r2SCAN+rVV10 predicts that the etch step (*Ge)2(*GeH)Ge• + CCl4(g) → (*Ge)2(*GeH)GeCl + CCl3(g) (the dangling bond taking Cl from CCl4) on Ge(100)-(2×1), with one H on each dimer atom (1.28 nm² cell) (remark: not checked against measurements) has a reactant adsorption energy (negative if bound) of -0.31 eV, a net energy change from isolated reactants to isolated products of -0.98 eV, an energy of the adsorbed products relative to the separated reactants of -1.21 eV and an E$_{des}$ of the gaseous product of 0.23 eV.